TiSnBi (Fddd, orthorhombic) was studied in DFT-r2SCAN, where its DOS at the Fermi level equals 0.55 per eV per atom.